First-principles data

Calculations on TiO2-II (Pbcn) (-2% biaxial strain in the (100) plane) with rigid-ion Morse (force field) yield an energy relative to the unstrained cell of 11.29 meV/atom and a mean in-plane stress, positive in tension of -8.937 GPa. Calculations on double perovskite Sr2FeCoO6 (Fm-3m) with PBEsol yield a formation energy of -1.98 eV/atom.